Calculated properties

| crystal | case | theory | remark | rigid-band electron optical effective mass of the undoped host at equal carrier density [m₀] | unscreened plasma energy of the undoped host in the rigid-band approximation at the same electron concentration [eV] |
|---|---|---|---|---|---|
| 3C-SiC crystal (F-43m) with 1.5×10²¹ phosphorus atoms per cubic centimeter incorporated on 3.12% of its carbon sites | periodic array of neutral dopants, at the undoped r2SCAN lattice, no spin-orbit coupling | TASK on r2SCAN geometries | the same calculation in HSE06 missed its lab check | 0.348 | 2.45 |